r²SCAN run on Ba2ZnH6 (Fm-3m), gap: own, wavelength: 589, thickness: 500 finished: theoretical EP at the smallest direct gap = 2.21 eV
r²SCAN run on GaBr2O4(ClO2) (P1, No. 1), gap: HSE06, wavelength: 589, thickness: 500 finished: theoretical EP at the smallest direct gap = 0.03 eV
r²SCAN run on KLiSe (P4/nmm, No. 129) finished: theoretical EP at the smallest direct gap = 4.82 eV
r²SCAN+rVV10 run on SnF3 (R-3, No. 148) finished: theoretical EP at the smallest direct gap = 3.06 eV
r²SCAN+rVV10 run on vacancy-ordered double perovskite Rb2PtBr6 (Fm-3m) finished: theoretical EP at the smallest direct gap = 0.00 eV, theoretical energy of the absorption threshold above the fundamental gap = 0.66 eV
r²SCAN run on tellurite (TeO2) finished: theoretical EP at the smallest direct gap = 0.00 eV
r²SCAN run on Zr2SnO5 (P2_1/c, No. 14) finished: theoretical EP at the smallest direct gap = 0.00 eV
r²SCAN+rVV10 run on Li2BeO2 (P-3m1, No. 164), gap: HSE06, wavelength: 589, thickness: 500 finished: theoretical EP at the smallest direct gap = 4.37 eV
r²SCAN+rVV10 run on Li2BaGeSe4 (I-42m, No. 121) finished: theoretical EP at the smallest direct gap = 0.00 eV
r²SCAN run on Cs2BiH (Cmcm, No. 63) finished: theoretical EP at the smallest direct gap = 0.00 eV, theoretical energy of the absorption threshold above the fundamental gap = 0.40 eV
r²SCAN+rVV10 run on Cs2TeI2Cl4 (I4/mmm, No. 139) finished: theoretical EP at the smallest direct gap = 2.92 eV
r²SCAN+rVV10 run on InHfCl4F (C2/m) finished: theoretical EP at the smallest direct gap = 0.94 eV